DFT results

* reduced-density amorphous InGaZnO4 (ρ = 5.24 g cm⁻³), O atom (bonded to 2 In and 2 Zn at 1.99 to 2.16 Å), defect-free, quenched sample 2: LAK on r2SCAN geometries (remark: such values missed their lab check; a learned potential made the glass) quadrupole coupling C_Q of ¹⁷O -2.43 MHz